Task: estimate the AM05 result for ordered WSe1.5S0.5 in Cm (remark: doubtful: it includes the strain energy of another functional's geometry).
Answer: energy relative to the composition-weighted average of WS2 and WSe2 in their R3m forms 1.252 meV atom⁻¹